First-principles data

Task: estimate the HSE result for the (10-10) surface of Mg2O3Zn [#164] (7.8 Å film).
Answer: CBM depth below vacuum 3.80 eV